According to isotropic Eliashberg theory in r2SCAN, rhombohedral Ba₄O₃ in R-3m, no. 166 has a superconducting temperature by isotropic Eliashberg theory of 0.1 K.